Simulation summary

Compound & Space group & System & Theory & Density of states within about 0.4 eV of the Fermi level [states/eV per atom] \\
\hline
Nb$_{5}$Si$_{2}$P & Fmmm & P$_\text{Si}^{×}$ center, 32-site supercell & DFT (r2SCAN) & 0.507 \\
Nb$_{2}$VMo$_{5}$ & I4/mmm & - & r2SCAN+D3(BJ)-ATM & 0.579 \\
LaCu7O12 & Im-3 & neutral O vacancy, 40-atom cell & SOGGA11 & 0.486 \\
SrPdP & I4$_{1}$md & B$_\text{P}$ center, 1 out of 10 & hybrid DFT (HSE06) & 0.326 \\